{"compound": "amorphous InGaZnO4 generated with a cooling rate of 270 K/ps", "system": "O atom (bonded to 1 In and 2 Ga; 3.01 Å from the defect) at interstitial H (charge -1; as a hydroxyl; nearest metals Ga at 2.2 Å, Ga at 2.3 Å, Ga at 2.6 Å, Zn at 2.7 Å and Ga at 2.8 Å)", "method": "LAK on r²SCAN geometries", "remark": "such values missed their lab check; a learned potential made the glass; metals trap two of the electrons, and in HSE06 such forms are almost never as stable as charge +1; includes a lasting rearrangement of the glass", "electric quadrupole coupling constant C_Q of the O-17 nucleus [MHz]": 5.28}
{"compound": "tetragonal MgAl2", "space_group": "I41/amd, No. 141", "system": "single-crystalline, specularity parameter p = 0, average over crystal orientations", "method": "r²SCAN + a Boltzmann size-effect model", "remark": "not checked against measurements; its bulk resistivity comes from a calculation that missed its lab check", "resistivity at 295 K for a film thickness of 5 nm [μΩ cm]": 12.8, "resistivity at 295 K for a film thickness of 10 nm [μΩ cm]": 9.42, "resistivity at 295 K for a film thickness of 20 nm [μΩ cm]": 7.54, "resistivity at 295 K for a film thickness of 50 nm [μΩ cm]": 6.39}
{"compound": "(101) surface of α-cristobalite SiO2 with 4.9 NH2 groups per nm²", "system": "band of the wag of NH2 bonded to Hf and Si (one mode per cell) at the reacting site after the step N-H* + Hf(NEtMe)4 → N-Hf(NEtMe)3* + HNEtMe, slab model with a cell area of 1.6 nm²", "method": "DFT-PBEsol", "remark": "not checked against measurements; one of several forms of this termination; the product may have lower forms", "infrared intensity I⊥ (per cell, field perpendicular to the surface plane) [km/mol]": 22}
{"compound": "gas-phase reaction Mg(SiH3)Cl → MgCl + SiH3", "method": "r²SCAN-D4//PBE0-D3(BJ)", "remark": "not checked against measurements", "bond dissociation enthalpy (BDE) at 298 K [kJ mol⁻¹]": 227.9}
{"compound": "Cl atom transfer from adsorbed MoO2Cl2 to the Si-terminated (112) surface of tetragonal MoSi2, leaving MoO2Cl*", "method": "RPBE//rev-vdW-DF2", "activation energy from the adsorbed reactant [eV]": 0.19, "Ea,app (from the gas-phase reactant) [eV]": -1.20}
{"compound": "dissociation of adsorbed Si2H6 into 2 adsorbed SiH3 on Rh(111) at a Cl precoverage of 4.0 nm⁻²", "system": "periodic surface cell of 1.01 square nanometres", "method": "harmonic transition-state theory on rev-vdW-DF2", "remark": "this method missed its lab check on clean surfaces' barriers; an adsorbed state may be short-lived; the path may rise further; only an estimate, as no saddle converged; further bonds break past the saddle", "log10 of the site-normalized backward rate constant in s⁻¹ at unit coverages, 300 °C": -16.1}
{"compound": "cubic carbon", "space_group": "Fd-3m, No. 227", "system": "carbon-carbon pair (C_{i}–C_{i}), ground-state configuration in each charge state", "method": "DFT-HSE06", "lowest principal elastic dipole moment at charge 0 (positive sign: defect expands the lattice) [eV]": 24.0, "intermediate principal elastic dipole component, charge 0 (sign convention: positive = expansive) [eV]": 57.8, "maximum eigenvalue of the elastic dipole tensor Pij for q = 0 (positive = expansive) [eV]": 84.6}
{"compound": "tetragonal (P42/nmc) HfO2 with Ca on 3.12% of the cation sites and compensating vacancies on 1.56% of the O sites", "system": "clamped to the polar phase's (111) plane at +3% biaxial strain, in its own lowest orientation, one quasi-random Hf31CaO63 cell", "method": "r²SCAN+rVV10", "remark": "the tetragonal cell is distorted, and is tetragonal only on average", "average Z*_Born(Ca) [e]": 2.53, "average Z*_Born(Hf) [e]": 5.16, "average Z*_Born(O) [e]": -2.58}
{"compound": "clean (10-10) surface of GaN", "system": "surface N atom (bonded to H and 3 Ga; level with the adsorbate-free surface's top heavy atom) beside reacted EtOH (split into C2H5O (on Ga) and H (on N)), θ = 1.01 nm⁻²", "method": "HSE06 ΔSCF on r²SCAN+rVV10 geometries", "remark": "its lab check passed, but had no case like this; other products may be lower", "N 1s XPS binding energy referred to the vacuum level of the surface before adsorption and calibrated to a single measured peak [eV]": 402.58, "nitrogen 1s core-electron binding energy shift (ΔCEBE) from the same level in the substrate [eV]": 0.79}
{"compound": "a-In–Ga–Zn–O with cation ratio In:Ga:Zn = 3:1:1", "system": "In atom (neighbours O at 2.09, 2.10, 2.19, 2.22, 2.32 and 2.62 Å; nearest metal Zn at 2.98 Å; 3.04 Å from the defect) at interstitial H (charge +1; as a hydroxyl; nearest metals In at 2.6 Å, In at 2.6 Å, In at 3.0 Å, Ga at 3.2 Å and In at 3.8 Å)", "method": "r²SCAN ΔSCF", "remark": "not checked against measurements; a learned potential made the glass; without the cell's charged background, about 0.2 eV higher per unit of positive charge", "In 3d chemical shift in binding energy, referenced to the average of all In sites in the defect-free film [eV]": 0.41}
{"compound": "a-MoO3 with 4.1 OH/nm² (Mo native oxide model)", "system": "reaction C2H5O* → C2H4 + OH* at a full inhibitor layer of ethanol (bound by EtOH + OH* → C2H5O* + H2O; 3.4 per nm²), 1.46 nm² periodic slab model", "method": "r²SCAN+rVV10", "remark": "this method missed its lab check on layers' densities and losses; from a constrained structure, not a true saddle; one patch of a glass that a learned potential made", "kinetic barrier [eV]": 1.48}
{"compound": "B1 magnesium oxide", "system": "sulfur incorporated on the oxygen sublattice, zero net charge", "method": "HSE06 (partly with r²SCAN force constants) + T-matrix", "remark": "not checked against measurements", "phonon-scattering resonance frequency f_res [THz]": 6.8}
{"compound": "otherwise clean Si(001)-2×1", "system": "band of the bend of GeH bonded to three Si (2 modes per cell) at the reacting site before the step H* + H* → H2(g) (at neighbouring atoms of two dimers in one row (Si-H and Ge-H)), 2.4 nm² cell", "method": "rev-vdW-DF2", "harmonic band position averaged over modes with intensities as weights [cm^-1]": 541}
{"compound": "N dangling bond bonded to two Ga and one Al, close to the interface of SiO2 on polar Al0.25Ga0.75N faces", "system": "0.8 Å into the Al0.25Ga0.75N from interface 2, the N face, (000-1), of Al0.25Ga0.75N against SiO2, total charge 0, reaction: N• + H2 → N-H + H", "method": "LC-ωPBE", "remark": "one path at one site in one model; not checked against measurements", "Ea,rev [eV]": 0.89}
{"compound": "CH3CC* on Ni/Si-terminated NiSi(111)", "method": "rev-vdW-DF2", "remark": "this method missed its lab check", "energy of formation from CH4(g) and H2(g) [eV]": 3.43}
{"compound": "a-In–Ga–Zn–O with cation ratio In:Ga:Zn = 3:1:2", "system": "Ga atom (bonded to 4 O; 3.48 Å from the defect) at interstitial H (charge +1; as a hydroxyl; nearest metals Zn at 2.3 Å, Zn at 2.4 Å, In at 2.6 Å, In at 2.6 Å and In at 2.8 Å)", "method": "DFT-r2SCAN", "remark": "such values missed their lab check; a learned potential made the glass", "gallium-71 quadrupolar coupling C_Q [MHz]": 17.4, "electric field gradient asymmetry parameter": 0.66}
{"compound": "H-Ge(100) surface (2×1, 1 H on each dimer atom)", "system": "etch step (*Ge)2(*GeH)GeH + H2O(g) + H2O(g) → (*Ge)2(*GeH)Ge(OH) + H2(g) + H2O(g) (H2O replacing H, with a second H2O as the proton's relay), lateral cell size: 1.28 nm²", "method": "HSE06-D3(BJ)//r²SCAN+rVV10 with a CCSD(T) cluster correction", "remark": "r2SCAN+rVV10 missed its lab check on barriers", "E(TS) − E(adsorbed reactants) [eV]": 2.16, "ΔETS vs. isolated reactants [eV]": 1.58, "energy barrier for the back reaction from the adsorbed product complex [eV]": 2.02, "overall Ea (max. rise from any state to a later one, incl. desorption) [eV]": 2.16}
{"compound": "ring-opening reaction of cyclo[C(CH2CH3)(O)CCCHCHCH]* to adsorbed CH3CH2C(O)CCCHCHCH over Mo(321)", "method": "rev-vdW-DF2", "remark": "this method missed its lab check", "activation energy from the adsorbed reactant [eV]": 0.40}
{"compound": "amorphous indium-gallium oxide (1:2 In:Ga)", "system": "O atom (bonded to 2 In and 2 Ga; 3.92 Å from the defect) at interstitial H (charge -1; as a hydroxyl; nearest metals Ga at 2.4 Å, In at 2.5 Å, In at 2.8 Å, Ga at 2.9 Å and Ga at 3.0 Å)", "method": "HSE06 on r²SCAN geometries", "remark": "such values missed their lab check; a learned potential made the glass; it may ionize in a larger cell; metals trap two of the electrons, and in HSE06 such forms are almost never as stable as charge +1", "electric quadrupole coupling constant C_Q of the O-17 nucleus [MHz]": -3.02}
{"compound": "gas-phase dissociative electron attachment e⁻ + Mo(NtBu) → Mo⁻ + NtBu", "method": "PBE0-D3(BJ)//ωB97X-D3(BJ)", "remark": "not checked against measurements; a ground state's spin is unsure", "thermochemical threshold at 0 K [eV]": 2.62}
{"compound": "a-In–Ga–Zn–O with cation ratio In:Ga:Zn = 2:1:1", "system": "Zn atom (bonded to 4 O; 3.78 Å from the defect) at an O vacancy holding one H (charge +1; as H on metal; the missing O was bonded to 1 In, 1 Ga and 1 Zn; nearest metals Zn at 1.7 Å, In at 2.1 Å, Ga at 2.5 Å, Ga at 3.0 Å and Zn at 3.6 Å)", "method": "LAK on r²SCAN geometries", "remark": "such values missed their lab check; a learned potential made the glass; includes a lasting rearrangement of the glass", "⁶⁷Zn quadrupole coupling C_Q (eQV_zz/h) [MHz]": -20.3}
{"compound": "TaN", "space_group": "P-62m", "system": "neutral Ta vacancy, rich limits set by the pure elements or spontaneous vacancies, ignoring other compounds", "method": "optB86b-vdW on r²SCAN geometries", "remark": "not checked against measurements", "defect formation energy (Ta-rich) [eV]": 2.82, "defect formation energy (N-rich) [eV]": 0.14}
{"compound": "CaRhIn", "space_group": "Pnma", "system": "r2SCAN structure, axes b < a < c", "method": "r²SCAN + Boltzmann transport with a constant mean free path", "remark": "this method missed its lab check; a component's sign depends on the scattering that is assumed", "normal Hall coefficient at 295 K (low field along a, negative for n-type conduction) [×10⁻¹⁰ m³/C]": -1.56, "ordinary RH at 295 K (H ∥ b, low-field limit, negative if electron-like) [×10⁻¹⁰ m³/C]": -6.85, "ordinary Hall coefficient R0 in the low-field limit (T = 295 K, H ∥ c, negative for electrons) [×10⁻¹⁰ m³/C]": -1.16, "directional mean of the ordinary Hall coefficient for ωcτ ≪ 1 at 295 K (RH < 0 for electrons) [×10⁻¹⁰ m³/C]": -3.19}
{"compound": "second transition state for H2SO4-assisted hydrolysis of the Si–O bond in the SiO2 cluster model Si(OH)3-OSi(OH)3 in aqueous solution", "system": "3 further explicit waters, etchant at 1 mol/L, its parts already together, associative path; at this point: H transfer", "method": "ωB97M-V/SMD//B3LYP-D4", "Wiberg bond index of the Si–O bond to the leaving group": 0.46, "IAO-derived charge of the silicon center [e]": 1.88, "q_IAO(leaving O) [e]": -0.93}